[MS-B86bl] AlRh5Ta2 (#42), close pair: density of states within about 0.4 eV of the Fermi level = 0.387 states/eV per atom